{"compound": "RuO2", "space_group": "No. 136", "system": "fluorine interstitial defect (F_i), alternative low-energy site, F coordinated by 2 Ru and 4 O, host O displaced off lattice sites, 1.19 Å from the nearest ideal O site", "method": "r²SCAN", "remark": "run without spin, though r2SCAN would give the crystal moments", "Bader charge on F [e]": -0.61, "V_Bader(F) [Å^3]": 8.5}
{"compound": "Ti2AlN", "space_group": "No. 194", "system": "fluorine interstitial defect (F_i), lowest-energy site, F coordinated by 3 Al and 2 Ti", "method": "r²SCAN", "Bader charge on F [e]": -1.06, "V_Bader(F) [Å^3]": 10.4}
{"compound": "Si(100)-(2×1) with every dimer capped by one OH and one H, the OH groups aligned on one side of the row", "system": "F atom (bonded to Si of the surface; one of 2 alike) of reacted SF4 (split into F2S (with no bond to the surface) and 2 × F (on Si)), areal coverage of 0.85 per square nanometer", "method": "r²SCAN on r²SCAN+rVV10 geometries", "remark": "the surface is metastable, as it has a lower form; other products may be lower", "F Bader charge (ground state) [e]": -0.85, "QTAIM charge of F in the presence of the core hole, including the hole's charge [e]": -0.06, "adsorbate's uptake of Bader electrons in response to core ionisation (overstates the charge transfer)": 0.19, "range (max − min) of F 1s shifts over like atoms in the initial-state approximation [eV]": 0.08}
{"compound": "bare C54-TiSi2(001)", "system": "F atom (bonded to Ti of the surface) of reacted CF (split into C (on Si and Ti) and F (on Ti)), coverage 0.64 per nm²", "method": "r²SCAN on r²SCAN+rVV10 geometries", "remark": "the thin slab distorts; the surface is metastable, as it has a lower form; other products may be lower", "F Bader charge (ground state) [e]": -0.68, "QTAIM charge of F in the presence of the core hole, including the hole's charge [e]": -0.01, "adsorbate's uptake of Bader electrons in response to core ionisation (overstates the charge transfer)": 0.33}
{"compound": "clean monoclinic HfO2(-111) surface", "system": "F atom (bonded to Xe) of intact adsorbed XeF2, areal coverage of 0.76 per square nanometer", "method": "r²SCAN on r²SCAN+rVV10 geometries", "remark": "at best metastable, as a reacted form is lower", "F Bader charge (ground state) [e]": -0.55}